First-principles data

Σ = 11 (113) symmetrical tilt boundary about [1-10] in f.c.c. aluminum
functional: DFT (PBEsol)
remark: not checked against measurements
separation work: 2.06 J/m2

the Σ41 (443)[1-10] symmetric tilt grain boundary in bcc Mo
functional: DFT (PBEsol)
remark: not checked against measurements
separation work: 4.71 J/m2